r2SCAN+U predicts that CaLaFeO₄ in I4mm, #107 has an electrons per atom (filled shells, La 5d) of 1.2, a band centre from the valence band top (filled shells, La 5d) of -2.93 eV, an electrons per atom (filled shells, La 4f) of 0.2, a band centre from the valence band top (filled shells, La 4f) of -2.13 eV, an electrons per atom (filled shells, Fe 3d) of 5.7 and a band centre from the valence band top (filled shells, Fe 3d) of -5.52 eV.
r2SCAN meta-GGA predicts that Sc₃CrAl₃Si₂ in P-62m, #189 has an electrons per atom (filled shells, Si 3p) of 3.2 and a band centre from the Fermi level (filled shells, Si 3p) of -3.33 eV.
r2SCAN meta-GGA predicts that Mg₅Ir₆Si in Immm, #71 has an electrons per atom (filled shells, Ir 5d) of 8.5, a band centre from the Fermi level (filled shells, Ir 5d) of -2.29 eV, an electrons per atom (filled shells, Si 3p) of 2.9 and a band centre from the Fermi level (filled shells, Si 3p) of -4.72 eV.
r2SCAN meta-GGA gives Zr₆SnN in R-3, #148 an electrons per atom (filled shells, N 2p) of 4.1 and a band centre from the Fermi level (filled shells, N 2p) of -5.10 eV.
r2SCAN+U predicts that Mn₂TiSnO₆ in R3, #146 has an electrons per atom (filled shells, Sn 5p) of 0.9, a band centre from the valence band top (filled shells, Sn 5p) of -5.28 eV, an electrons per atom (filled shells, O 2p) of 5.1 and a band centre from the valence band top (filled shells, O 2p) of -3.55 eV.
r2SCAN meta-GGA gives LaYPt4 in F-43m an electrons per atom (filled shells, La 5d) of 2.3, a band centre from the Fermi level (filled shells, La 5d) of -3.28 eV, an electrons per atom (filled shells, La 4f) of 0.2, a band centre from the Fermi level (filled shells, La 4f) of -2.49 eV, an electrons per atom (filled shells, Y 4d) of 1.9 and a band centre from the Fermi level (filled shells, Y 4d) of -3.18 eV.
r2SCAN meta-GGA predicts that CaBe₂As₂ in P-3m1, #164 has an electrons per atom (filled shells, As 4s) of 1.4, a band centre from the valence band top (filled shells, As 4s) of -11.25 eV, an electrons per atom (filled shells, As 4p) of 4.1 and a band centre from the valence band top (filled shells, As 4p) of -3.13 eV.
r2SCAN meta-GGA predicts that La₂Pt₃Zn₄Ga in P-4m2, #115 has an electrons per atom (filled shells, Zn 3d) of 9.9, a band centre from the Fermi level (filled shells, Zn 3d) of -7.42 eV, an electrons per atom (filled shells, Ga 4s) of 1.4, a band centre from the Fermi level (filled shells, Ga 4s) of -6.50 eV, an electrons per atom (filled shells, Ga 4p) of 2.7 and a band centre from the Fermi level (filled shells, Ga 4p) of -2.96 eV.
r2SCAN meta-GGA predicts that MgRh6Al5 in Immm has an electrons per atom (filled shells, Rh 4d) of 8.5, a band centre from the Fermi level (filled shells, Rh 4d) of -3.14 eV, an electrons per atom (filled shells, Al 3p) of 2.1 and a band centre from the Fermi level (filled shells, Al 3p) of -4.36 eV.
r2SCAN meta-GGA gives MgIn₄Ga in C2/m, #12 an electrons per atom (filled shells, In 5s) of 1.3, a band centre from the Fermi level (filled shells, In 5s) of -4.79 eV, an electrons per atom (filled shells, In 5p) of 1.9, a band centre from the Fermi level (filled shells, In 5p) of -3.65 eV, an electrons per atom (filled shells, Ga 4s) of 1.4 and a band centre from the Fermi level (filled shells, Ga 4s) of -5.05 eV.
r2SCAN+rVV10 gives VSe₂ in P2₁/m, #11 an electrons per atom (filled shells, V 3d) of 3.8, a band centre from the Fermi level (filled shells, V 3d) of -2.41 eV, an electrons per atom (filled shells, Se 4p) of 4.4 and a band centre from the Fermi level (filled shells, Se 4p) of -3.16 eV.
r2SCAN meta-GGA gives Hf3CuC in Cmcm an electrons per atom (filled shells, Hf 5d) of 3.0, a band centre from the Fermi level (filled shells, Hf 5d) of -2.22 eV, an electrons per atom (filled shells, Cu 3d) of 9.6, a band centre from the Fermi level (filled shells, Cu 3d) of -3.63 eV, an electrons per atom (filled shells, C 2p) of 3.4 and a band centre from the Fermi level (filled shells, C 2p) of -3.33 eV.
r2SCAN meta-GGA predicts that AgAu₁₂Zn₃ in P4/mmm, #123 has an electrons per atom (filled shells, Ag 4d) of 9.9, a band centre from the Fermi level (filled shells, Ag 4d) of -4.59 eV, an electrons per atom (filled shells, Au 5d) of 9.8, a band centre from the Fermi level (filled shells, Au 5d) of -4.68 eV, an electrons per atom (filled shells, Zn 3d) of 10 and a band centre from the Fermi level (filled shells, Zn 3d) of -7.83 eV.
r2SCAN meta-GGA gives Sr4YZn5 in P4/mmm an electrons per atom (filled shells, Y 4d) of 2.7, a band centre from the Fermi level (filled shells, Y 4d) of -1.58 eV, an electrons per atom (filled shells, Zn 3d) of 10 and a band centre from the Fermi level (filled shells, Zn 3d) of -7.20 eV.
r2SCAN meta-GGA predicts that Zr₃Nb₂Ga₃ in P6₃/mcm, #193 has an electrons per atom (filled shells, Ga 4p) of 2.4 and a band centre from the Fermi level (filled shells, Ga 4p) of -1.99 eV.
r2SCAN meta-GGA predicts that W2Al3Ge in P1 has an electrons per atom (filled shells, W 5d) of 5.3, a band centre from the Fermi level (filled shells, W 5d) of -2.44 eV, an electrons per atom (filled shells, Al 3p) of 2.1, a band centre from the Fermi level (filled shells, Al 3p) of -4.02 eV, an electrons per atom (filled shells, Ge 4s) of 1.2 and a band centre from the Fermi level (filled shells, Ge 4s) of -9.08 eV.